Calculated properties

With GGA-PBEsol, we obtain for the Σ29 (730)[001] symmetric tilt grain boundary in fcc Cu (remark: not checked against measurements) a work of separation of 2.93 J/m².
Calculations on the Ir-Ir contact between fcc (001) faces with interfacial Cl at 6.8 at/nm² (stack given from the bottom upwards, close-packed rows aligned) with r²SCAN (remark: this method missed its lab check; an idealized interface; it has moments that may be an artifact; a lower structure may exist) yield a work of separation (at the weakest cut) of 2.01 J/m².
Calculations on the Mo-terminated A15 Mo3Si(001) / 7 O atoms per nm² / Mo2Si-terminated A15 Mo3Si(001) junction (stack given from the bottom upwards, close-packed rows aligned) with r²SCAN (remark: this method missed its lab check; an idealized interface) yield a work of separation (at the weakest cut) of 2.26 J/m².
With RPBE, we obtain for the (40-41) twin boundary in WC-type TaN (remark: not checked against measurements; a lower structure may exist) a work of separation of 2.80 J/m².
Calculations on Σ3 [1-10] tilt ATGB in fcc Ag with (22-1) and (001) terminating planes with RPBE (remark: not checked against measurements) yield a work of separation of 0.98 J/m².
Calculations on the Σ9 (111)/(-1-15)[1-10] asymmetric tilt grain boundary in bcc Mo with GGA-PBEsol (remark: not checked against measurements) yield a work of separation of 4.63 J/m².
Calculations on the Σ27 (115)[1-10] symmetric tilt grain boundary in rock-salt MgO with r²SCAN (remark: not checked against measurements) yield a work of separation of 1.40 J/m².
Calculations on the (43-72) twin boundary in hcp Ru with r²SCAN (remark: not checked against measurements) yield a work of separation of 5.02 J/m².
With RPBE, we obtain for the Σ9 (111)/(-1-15)[1-10] asymmetric tilt grain boundary in fluorite CoSi2 (remark: not checked against measurements; may include another fault beside the boundary; a lower structure may exist) a work of separation of 2.43 J/m².
With r²SCAN, we obtain for the Sigma 3 (77-5)/(-1 -1 11)[1-10] asymmetrical tilt GB in TiN with the NaCl structure (remark: not checked against measurements) a work of separation of 2.57 J/m².
With GGA-PBEsol, we obtain for the Σ3 (22-1)/(001)[1-10] asymmetric tilt grain boundary in fcc Rh (remark: not checked against measurements) a work of separation of 4.30 J/m².
Calculations on the Pd3Si-terminated Fe2P-type Pd2Si(0001) / 7.4 Cl atoms per nm² / Pd3Si2-terminated Fe2P-type Pd2Si(0001) junction (bottom-to-top order, close-packed directions parallel, both leads aligned) with GGA-PBEsol (remark: the same calculation in r2SCAN missed its lab check; an idealized interface; the parted faces rebuild) yield a work of separation (at the weakest cut) of 0.62 J/m².